compound, case, method, remark, reactive adsorption energy relative to the gas-phase molecule (negative = exothermic) [eV]
Cu(111) with adsorbed GeCl2 and no other surface species or termination layer, "coverage 1.14 per nm², reacted: split into Ge (on Cu) and 2 × Cl (on Cu), 2 Ge-Cl bonds opened", r2SCAN+rVV10, this method missed its lab check; other products may be lower, -2.67